{"formula": "zinc telluride ZnTe", "sg": "F-43m", "case": "aluminum incorporated on the zinc sublattice (Al_Zn), [defect] = 1×10²⁰ cm⁻³, q = +1, ignoring scattering from mobile carriers", "xc": "r²SCAN + T-matrix and Boltzmann transport", "remark": "this method missed its lab check on dopants that give free carriers; the defect's scattering is probably a little low", "lattice thermal conductivity (LTC) at T = 200 K [W/(m·K)]": 25.1, "lattice thermal conductivity (LTC) at T = 400 K [W/(m·K)]": 11.8, "lattice thermal conductivity (LTC) at T = 600 K [W/(m·K)]": 7.27}